yttrium platinum fluoride Y11PtF36 [P1] by HSE06 -> calculated band gap 3.37 eV